Cu2HgSe3SnTe (Cm, No. 8) / r2SCAN+rVV10 / density 6.58 g/cm³ / energy above competing phases 30 meV/atom / cohesive energy 3.16 eV/atom
Al32Ge16SeTe15 (P-4, No. 81) / HSEsol / energy of formation -0.27 eV per atom
AgMo2SbO8 (C2/m) / r2SCAN+rVV10 / volume 13.0 Å³ per atom
BaFMgP (P4/nmm, No. 129) / PBE0 / energy of formation -2.23 eV per atom
Ge8Te7S (P-1) / r2SCAN+D4 / net moment 0.00 μB per atom
tetragonal potassium azide / r2SCAN+rVV10 / net moment 0.00 μB per atom
palladium selenate (C2/c, No. 15) / r2SCAN+rVV10 / energy of formation -0.57 eV per atom
GaInS3 (Cmc21, No. 36) / rev-vdW-DF2 / volume 22.6 Å³ per atom